Simulation summary

monoclinic BrCl4LiPb2 (C2/m) by r²SCAN+rVV10 -> mean Bader charge (Li) 0.92 e, mean Bader charge (Pb) 1.31 e, mean Bader charge (Br) -0.62 e, mean Bader charge (Cl) -0.73 e
orthorhombic AgF4Fe (Pmna) by r²SCAN+U -> mean Bader charge (Ag) 0.82 e, mean Bader charge (Fe) 2.15 e, mean Bader charge (F) -0.74 e
C15H18O5S2 (Cc) by r²SCAN+rVV10 -> mean Bader charge (C) 0.02 e, mean Bader charge (H) 0.06 e, mean Bader charge (O) -1.33 e, mean Bader charge (S) 2.62 e
monoclinic Ti4VZn (C2/m) by r2SCAN meta-GGA -> mean Bader charge (Ti) 0.48 e, mean Bader charge (V) -0.65 e, mean Bader charge (Zn) -1.26 e